## Ni(cyclo[C(CHCH3)CHCHCHCH])(EtCp) adsorbed on Al-terminated Ni2Al3(10-11)
rev-vdW-DF2 results
remark: some starts fell apart, so it may be short-lived
Bader charge on the adsorbate (net): -3.57 e
adsorption-induced work function change at a coverage of one adsorbate per 1.93 nm²: -0.25 eV
top harmonic vibrational frequency of the adsorbed species: 3114 1/cm

## H2 on (211)-oriented rhodium with a preadsorbed MeCp density of 2.2 × 10¹⁴ cm⁻², 1.78 nm² cell
rev-vdW-DF2 results
remark: an adsorbed state may be short-lived; it may split as it lands
Bader charge on the adsorbate (net): -0.04 e
adsorption-induced work function shift Δφ: -0.02 eV
top harmonic vibrational frequency of the adsorbed species: 2425 1/cm

## hydrogen atom on ruthenium (0001) at a MeCp precoverage of 2.5 per nm², 1.59 nm² cell
rev-vdW-DF2 results
Bader charge on the adsorbate (net): -0.28 e
adsorption-induced work function shift Δφ: 0.01 eV
top harmonic vibrational frequency of the adsorbed species: 1114 1/cm

## Ir(100) with adsorbed cyclo-CH2CH2CH2CHCH2CH2CHCH
rev-vdW-DF2 results
Bader charge on the adsorbate (net): -0.10 e
adsorption-induced work function change at a coverage of one adsorbate per 1.19 nm²: -1.08 eV
top harmonic vibrational frequency of the adsorbed species: 2952 1/cm

## SiI2 adsorbed on Si-terminated TaSi2(10-12) precovered with 15.7 Si per nm², 1.53 nm² cell
rev-vdW-DF2 results
remark: the surface itself rearranges; the layer rearranges into a lower form than its reference; the layer is metastable
Bader charge on the adsorbate (net): -0.18 e
adsorption-induced work function shift Δφ: 0.17 eV
top harmonic vibrational frequency of the adsorbed species: 353 1/cm

## RuH2(PF3)4 adsorbed on Al-terminated RuAl(100) precovered with 1.9 CH3CH(CH2)CH3 per nm², 1.61 nm² cell
rev-vdW-DF2 results
remark: an adsorbed state may be short-lived
Bader charge on the adsorbate (net): -0.29 e
adsorption-induced work function shift Δφ: -0.12 eV
top harmonic vibrational frequency of the adsorbed species: 1928 1/cm

## H* on Co/Si-terminated CoSi(100) bearing 15.4 H* per nm², 1.56 nm² cell
rev-vdW-DF2 results
Bader charge on the adsorbate (net): -0.29 e
adsorption-induced work function shift Δφ: 0.01 eV
top harmonic vibrational frequency of the adsorbed species: 1678 1/cm

## MoO2Cl2 adsorbed on the Mo(321) surface precovered with 5.4 × 10^14 Al atoms/cm², 1.11 nm² cell
rev-vdW-DF2 results
remark: it may split as it lands
Bader charge on the adsorbate (net): -3.24 e
adsorption-induced work function shift Δφ: 0.03 eV
top harmonic vibrational frequency of the adsorbed species: 541 1/cm

## InMe3 adsorbed on Ge(111), with one Cl on each top Ge atom, coverage 0.80 per nm², intact
r2SCAN+rVV10 results
Bader charge on the adsorbate (net, positive for electron loss): 0.02 e
adsorbate-induced shift of the vacuum level: 0.05 eV

## AlI3 adsorbed on Al/Sc-terminated Al3Sc(111) precovered with 2.5 (MeCp) per nm², 2.03 nm² cell
rev-vdW-DF2 results
remark: the surface itself rearranges; it may split as it lands; may include a further rebuilding of the surface
Bader charge on the adsorbate (net): -1.13 e
adsorption-induced work function shift Δφ: 0.32 eV
top harmonic vibrational frequency of the adsorbed species: 312 1/cm

## Al(N(CH3)2)3 adsorbed on Al/Ni-terminated NiAl(110) precovered with 21.9 Ni per nm², 1.64 nm² cell
rev-vdW-DF2 results
remark: the program warned about an electronic state
Bader charge on the adsorbate (net): 0.43 e
adsorption-induced work function shift Δφ: -1.19 eV
top harmonic vibrational frequency of the adsorbed species: 3090 1/cm

## α-cristobalite SiO2(101) with 4.9 Si-H per nm² and adsorbed OH, coverage 0.61 per nm², intact
r2SCAN+rVV10 results
remark: at best metastable, as a reacted form is lower in r2SCAN+rVV10
Bader charge on the adsorbate (net, positive for electron loss): -0.03 e
adsorbate-induced shift of the vacuum level: 0.17 eV
absolute value of the Hirshfeld magnetic moment on the adsorbate: 0.96 μ_B

## SiH4* on Cl-precovered Ni-terminated δ-Ni2Si(100) (cell axes ordered b < a < c, 5.7 Cl per nm²), 1.05 nm² cell
rev-vdW-DF2 results
Bader charge on the adsorbate (net): 0.14 e
adsorption-induced work function shift Δφ: -0.32 eV
top harmonic vibrational frequency of the adsorbed species: 2189 1/cm

## pyridine adsorbed on graphite(0001), coverage 0.77 per nm², intact
r2SCAN+rVV10 results
Bader charge on the adsorbate (net, positive for electron loss): 0.00 e
ΔWF on adsorption: -0.01 eV

## CO2/wz-ZnO(10-10) (clean), coverage 0.75 per nm², intact
r2SCAN+rVV10 results
Bader charge on the adsorbate (net, positive for electron loss): -0.17 e
adsorbate-induced shift of the vacuum level: 0.40 eV

## SiH3Cl* on Si-terminated Mo3Si(110) precovered by PF3* at 3.7 nm⁻², 1.35 nm² cell
rev-vdW-DF2 results
remark: the layer rearranges into a higher form than its reference, and a lower one may exist
Bader charge on the adsorbate (net): -0.33 e
adsorption-induced work function shift Δφ: 0.00 eV
top harmonic vibrational frequency of the adsorbed species: 2169 1/cm

## HfH(NH2)CpCl adsorbed on Hf/N-terminated HfN(100)
rev-vdW-DF2 results
Bader charge on the adsorbate (net): -0.76 e
adsorption-induced work function change at a coverage of one adsorbate per 1.03 nm²: 0.09 eV
top harmonic vibrational frequency of the adsorbed species: 3442 1/cm

## Al(CH3)3 adsorbed on Al-terminated Al3Ti(110) precovered with 6.4 I per nm², 1.4 nm² cell
rev-vdW-DF2 results
remark: the layer has a lower arrangement that the search missed
Bader charge on the adsorbate (net): -0.04 e
adsorption-induced work function shift Δφ: 0.24 eV
top harmonic vibrational frequency of the adsorbed species: 3000 1/cm

## SiH2CH3 adsorbed on Ru/Si-terminated CsCl-type RuSi(110) precovered with 6.2 CO per nm², 0.97 nm² cell
rev-vdW-DF2 results
Bader charge on the adsorbate (net): 0.18 e
adsorption-induced work function shift Δφ: -0.34 eV
top harmonic vibrational frequency of the adsorbed species: 3045 1/cm

## GaN(0001) with OH on three of every four top Ga atoms and H2O on the fourth, with adsorbed BF3, coverage 0.95 per nm², intact
r2SCAN+rVV10 results
remark: the slab has an unscreened polarization field; the surface is metastable, as it has a lower form
Bader charge on the adsorbate (net, positive for electron loss): -0.07 e
adsorbate-induced shift of the vacuum level: 0.79 eV

## atomic Cl adsorbed on Si-terminated tetragonal WSi2(112) precovered with 16.9 F per nm², 1.24 nm² cell
rev-vdW-DF2 results
remark: the surface itself rearranges; the layer rearranges into a higher form than its reference, and a lower one may exist; the layer has a lower arrangement that the search missed; may include a further rebuilding of the surface
Bader charge on the adsorbate (net): -0.66 e
adsorption-induced work function shift Δφ: -0.40 eV
top harmonic vibrational frequency of the adsorbed species: 373 1/cm